DFT results

Crystal	System	Theory	Remark	Bader charge on the attacked Y atom [e]	QTAIM charge of the leaving O atom [e]	net atomic charge of the molecule's N from Bader analysis [e]	Bader charge q(H) of the transferred atom [e]
amorphous-phase Y2O3	reaction Y-O + NH3 → Y-NH2 + H-O of one molecule with one Y-O bond, at one 2.12 Å bond picked for a low transition state, with the attacked Y bonded to 5 O, and the leaving O to 4 Y at angles of 96°, 98° and 160° to the bond, in the product	r²SCAN+rVV10	a learned potential made the glass; other bonds change too; the attacked bond doesn't fully break	2.20	-1.40	-1.54	0.59